First-principles data

Calculations on Ru3IrGe4 in R3 with PET-OMat-S (machine-learned potential) yield a volume of 14.8 Å³/atom.